First-principles data

Compound; Symmetry; System; Theory; Result
CsZn4P3; R-3m; -; DFT-PBEsol; "density 4.877 g/cm³; mean distance to the nearest neighbour 2.511 Å; lattice constant a 4.011 Å; lattice constant c 35.72 Å; mean distance from the Cs site to its 18 nearest neighbours 3.789 Å"
MnAu7; I4/mmm; -; DFT-PBEsol; "density 17.74 g/cm³; mean distance to the nearest neighbour 2.870 Å; lattice constant a 5.760 Å; lattice constant c 8.090 Å; mean distance from the Au site to its 12 nearest neighbours 2.873 Å"
Cd4Te3Se; P-43m; ε_biax = -1.6% in the (001) plane; DFT (r2SCAN); "density 5.693 g/cm³; mean distance to the nearest neighbour 2.736 Å; shortest distance from Se to its first shell of neighbours 2.686 Å; longest distance from Se to its first shell of neighbours 2.686 Å; strain normal to the (001) plane 2.166 %"
Zr6O3N; R-3; -; DFT (r2SCAN); "density 7.019 g/cm³; mean distance to the nearest neighbour 2.250 Å; lattice constant a 5.632 Å; lattice constant c 31.49 Å"